Simulation summary

We ran r2SCAN on a Se_Br center in a sheet of LaBrI2 (1 in 8) and found that its total spin moment m_s of the cell is 1 μ_B and its maximum local spin moment is 0.662 μ_B.

When a sheet of Zr4SnSe10 (space group C2/m) (2 layers) is calculated with HSE12s, the theoretical band-gap energy is 0.97 eV.

We ran HSE06+D3 on a nanosheet of monoclinic Ge2PtS2Te2 (space group C2/m) (3 layers) and found that its CBM depth below vacuum is 4.94 eV.

We ran PET-MAD-S 1.6+D3(BJ) (machine-learned potential) on a Cl_Se center (site 7 of 8) in trigonal HfZr2TiSe8 (space group P3m1) (1 in 32) and found that its substitutional energy is -0.78 eV.